Calculated properties

Cu8Si in F-43m, No. 216
functional: r2SCAN
crystal density: 8.52 g/cc
energy above the convex hull of competing phases: 20 meV atom⁻¹
cohesive energy per atom: 4.00 eV/atom
DOS at the Fermi level: 0.23 per eV per atom

YFeSi in Pnma, No. 62
functional: PBEsol
crystal density: 5.96 g/cc
energy above the convex hull of competing phases: 76 meV atom⁻¹
DOS at the Fermi level: 1.06 per eV per atom

Sr2RuO5 in C2/c, No. 15
functional: r2SCAN
ΔH_f: -2.18 eV/atom

LiFe5O8 (lithium ferrite) in P4332, No. 212
functional: the RPA on the spins' coupling (on r²SCAN+U's orbitals)
RPA energy gain of ferromagnetic over antiparallel alignment: -262 meV per magnetic atom